A15 Ti3Ir in Pm-3n, No. 223 by DFT (LDA) → density of states within about 0.4 eV of the Fermi energy 1.321 states/eV per atom